Crystal & Symmetry & Case & Theory & Result \\
\hline
Zr4NbN4 & I4/m & neutral N vacancy, N-rich & r2SCAN meta-GGA & E$_{form}$ 3.85 eV \\
Hf$_{4}$ZrN$_{6}$(130) surface & Cmcm & - & r2SCAN meta-GGA & surface energy σ 1.77 J/m2 \\
Ba$_{3}$Hf$_{2}$O$_{7}$ & I4/mmm & - & r²SCAN+rVV10 & DOS effective mass of electrons m$_{de}$ 1.43 m_e; hole density-of-states effective mass 7.06 m_e; closest approach in energy of the next band to the lowest conduction band in the vicinity of the CBM 0.00 eV; electron effective mass in the lightest direction 0.74 m_e; electron effective mass in the heaviest direction 1.94 m_e; abs(E$_{c}$↑ − E$_{c}$↓) 0.00 eV \\
Mg$_{3}$MnTe$_{4}$ & P-4m2 & - & r2SCAN meta-GGA & crystal density 3.99 g/cm^3; energy above the lowest-energy combination of other phases 8 meV per atom; atomization energy per atom 3.12 eV atom⁻¹ \\